DFT results

## hexagonal NbNi₇ in #187
PET-OMat-S (machine-learned potential) results
shear modulus (Hill average): 75.88 GPa
Young's modulus (Hill average): 202.5 GPa
elastic constant C11: 316.6 GPa
elastic constant C12: 164.3 GPa
elastic constant C13: 129.0 GPa
elastic constant C33: 351.2 GPa